tetrataenite (FeNi); MACE-MPA-0 (machine-learned potential); total energy with respect to the CsCl structure type -112.9 meV atom⁻¹
PdCu (space group Pnma); DFT-PBEsol; total energy with respect to the CsCl structure type 19.84 meV atom⁻¹